rev-vdW-DF2 predicts that a two-dimensional structure of Nb2PdS6 (space group No. 12) (number of layers: 1) has a mean nearest-neighbour distance of 2.413 angstrom, a thickness excluding van der Waals radii of 3.692 angstrom, an a of 3.256 angstrom and a cell parameter along the b axis of 18.14 angstrom.
GGA-PBEsol predicts that a two-dimensional structure of SnZnI4Br2 has an electron affinity χ of 5.13 eV.
MS2 predicts that a two-dimensional structure of Sn3H (remark: doubtful) has an electron work function of 4.70 eV.
GGA-PBE predicts that PdAsBr (space group No. 19) has an atomic volume of 22.9 Å3/atom.
GGA-PBEsol predicts that monoclinic Nb6C5 (110) (9.0 Å thick layer) has an electron work function of 3.36 eV.
GGA-PBE predicts that a neutral Si vacancy in Ge3Si3N8 (space group R3) (28-atom cell) has an average outward breathing displacement of the defect's nearest neighbours of 0.160 angstrom and a max. displacement of host atoms of 0.295 angstrom.
GGA-PBE predicts that ordered SnSe0.5S1.5 (space group No. 166) has an elastic-constant Debye temperature TD of 255.1 K.
HSE gives SiC3 (space group No. 160) ((0001) biaxial strain ε = -0.75% (a {111} plane of the underlying cubic structure)) a theoretical max. energy gap near EF of 2.251 eV and a theoretical energy gap between occupied and unoccupied states of 2.251 eV.
GGA-PBEsol predicts that Cu2Co (space group No. 164) has a N(E) within ~0.2 eV of EF of 0.775 states/eV per atom, a mean Fermi velocity ⟨vF⟩ of 3.867 10⁵ m/s, a spin polarisation of the electronic states near the Fermi level of -55.15 % and a highest spin moment of any atom of 1.504 μ_B.
HSE03 predicts that RbAsF6 (11-20) (space group No. 148) (7.8 Å thick layer) has a theoretical min. direct gap of 7.249 eV.
PET-MAD-S 1.6 (machine-learned potential) predicts that neutral Sn_Zn in SnZnAg6 (space group No. 25) (32-atom host supercell, chemical potentials taken from the elemental phases) has an E_f of 0.16 eV.
GGA-PBE predicts that neutral V_C (site 3 of 4) in ordered Sn0.25Si1.25Ge0.5C (space group No. 156) (36-atom host supercell, chemical potentials taken from the elemental phases) has an E_f of 1.93 eV.
PET-OMat-S (machine-learned potential) predicts that neutral V_Co (site 2 of 2) in Al5Cu2PtCo2 (space group No. 99) (40-atom host supercell, chemical potentials taken from the elemental phases) has an E_f of 1.13 eV.
PBE+D3(BJ) gives VMo3S8 (space group No. 25) an a of 3.148 angstrom, a cell parameter along the b axis of 11.85 angstrom and a unit cell dimension c of 5.458 angstrom.
LDA gives ordered TiSi0.5Ge0.5 (space group No. 187) (remark: doubtful) a N(E) within ~0.2 eV of EF of 0.507 states/eV per atom.
GGA-PBE gives the (110) surface of zinc-blende HgSe (space group F-43m) (11.1 Å film) an electron affinity χ of 4.99 eV.